Bi2MgTe4 (R-3m)
functional: r²SCAN+rVV10
density: 6.92 g/cm³
energy above competing phases: 12 meV/atom
cohesive energy: 2.87 eV/atom

As3PbPd4 (Imm2), (101) surface plane
functional: the study of adsorption in HSE06 (starting from r²SCAN's structures)
remark: on one of two sides that nearly tie
adsorption energy of H by HSE06: -0.128 eV
adsorption energy of H less that of CO by HSE06: 0.43 eV

Fe3Ti5 (P4/mmm)
functional: r²SCAN
mean energy of a set of vacancies: 1.06 eV

IrNbO6Sr2 (C2/m)
functional: r²SCAN
net magnetic moment: 0.00 μB per atom